Computed values

Formula, Space group, Case, Theory, Result, measured
monoclinic PdNb2Se6, C2/m, -, r2SCAN+rVV10, crystal density 6.36 g cm⁻³; formation energy with respect to competing phases -4 meV atom⁻¹; E_coh 4.61 eV per atom; total DOS at the Fermi energy 0.17 per eV per atom, -
SrCuP, P63/mmc, -, r2SCAN meta-GGA, crystal density 4.87 g cm⁻³; formation energy with respect to competing phases -124 meV atom⁻¹; E_coh 3.98 eV per atom; total DOS at the Fermi energy 0.05 per eV per atom, -
tetragonal Ba2Sr3Ge3, I4cm, -, r2SCAN meta-GGA, crystal density 4.47 g cm⁻³; formation energy with respect to competing phases 26 meV atom⁻¹; E_coh 3.29 eV per atom; total DOS at the Fermi energy 0.12 per eV per atom, -
tetragonal Rb2GaBrF4, P4/mmm, -, r2SCAN+rVV10, crystal density 4.32 g cm⁻³; formation energy with respect to competing phases 15 meV atom⁻¹; E_coh 4.00 eV per atom, -
orthorhombic PbGe2Se3, Cmc21, -, optB88-vdW, crystal density 6.24 g cm⁻³, -
monoclinic Sr2WO5, C2/m, no spin, r2SCAN meta-GGA, crystal density 6.73 g cm⁻³; E_coh 6.19 eV per atom, -
tetragonal NaNiAs, P4/nmm, -, DFT (PBEsol), crystal density 4.92 g cm⁻³; total DOS at the Fermi energy 0.79 per eV per atom, -
orthorhombic Nb3CP, Cmcm, -, r2SCAN meta-GGA, crystal density 7.58 g cm⁻³; formation energy with respect to competing phases 12 meV atom⁻¹; E_coh 6.89 eV per atom; total DOS at the Fermi energy 0.54 per eV per atom, -
orthorhombic OsAsP, Pmn21, -, r2SCAN+rVV10, crystal density 10.39 g cm⁻³; formation energy with respect to competing phases 3 meV atom⁻¹; E_coh 5.52 eV per atom, -
hexagonal SrCu3Zn2, P6/mmm, -, r2SCAN meta-GGA, crystal density 6.81 g cm⁻³; E_coh 2.88 eV per atom; total DOS at the Fermi energy 0.346 per eV per atom, -
hexagonal aluminium diboride, P6/mmm, -, r2SCAN meta-GGA, crystal density 3.18 g cm⁻³; formation energy with respect to competing phases 18 meV atom⁻¹; E_coh 5.37 eV per atom; total DOS at the Fermi energy 0.12 per eV per atom, "density = 3.19 g/cm³ (hexagonal, X-ray)"
tetragonal barium squarate, I41/a, -, r2SCAN meta-GGA, crystal density 3.42 g cm⁻³; formation energy with respect to competing phases 362 meV atom⁻¹; E_coh 6.10 eV per atom, -
Sr3TcN3, Cmcm, -, DFT (PBEsol), crystal density 5.28 g cm⁻³; total DOS at the Fermi energy 0.36 per eV per atom, -
Sc2B3H, R-3m, -, r2SCAN meta-GGA, crystal density 3.52 g cm⁻³; formation energy with respect to competing phases 22 meV atom⁻¹; E_coh 5.67 eV per atom; total DOS at the Fermi energy 0.26 per eV per atom, -
trigonal BiSbSe2S, P3m1, -, r2SCAN+D4, crystal density 6.23 g cm⁻³, -
orthorhombic zirconium monogermanide, Cmcm, -, r2SCAN meta-GGA, crystal density 7.25 g cm⁻³; formation energy with respect to competing phases 13 meV atom⁻¹; E_coh 5.64 eV per atom; total DOS at the Fermi energy 0.30 per eV per atom, -
hexagonal BaMg3In2, P6/mmm, -, r2SCAN meta-GGA, crystal density 4.24 g cm⁻³; E_coh 2.27 eV per atom; total DOS at the Fermi energy 0.448 per eV per atom, -
rhombohedral Ti2Ru3Sb2, R3m, -, r2SCAN meta-GGA, crystal density 9.08 g cm⁻³; formation energy with respect to competing phases -43 meV atom⁻¹; E_coh 5.41 eV per atom, -
half-Heusler ZrPtSn, -, -, r2SCAN meta-GGA, crystal density 10.14 g cm⁻³; formation energy with respect to competing phases 815 meV atom⁻¹; E_coh 5.22 eV per atom, -
trigonal Ti2TaN3, P-3m1, -, r2SCAN meta-GGA, crystal density 8.93 g cm⁻³; formation energy with respect to competing phases 107 meV atom⁻¹; E_coh 6.92 eV per atom; total DOS at the Fermi energy 0.42 per eV per atom, -
TlCrSn2Se6, C2/m, -, r2SCAN+rVV10, crystal density 5.62 g cm⁻³; formation energy with respect to competing phases 20 meV atom⁻¹; E_coh 3.47 eV per atom; total DOS at the Fermi energy 0.03 per eV per atom, -
trigonal TlAgMg2Te3, P3m1, -, r2SCAN meta-GGA, crystal density 5.47 g cm⁻³; formation energy with respect to competing phases 60 meV atom⁻¹; E_coh 2.83 eV per atom, -
orthorhombic PbGe2Se2S, Ama2, -, r2SCAN+rVV10, crystal density 6.05 g cm⁻³; formation energy with respect to competing phases 58 meV atom⁻¹; E_coh 3.63 eV per atom, -
hexagonal SrRh4Ge6, P-6m2, -, DFT (PBEsol), crystal density 8.56 g cm⁻³; total DOS at the Fermi energy 0.33 per eV per atom, -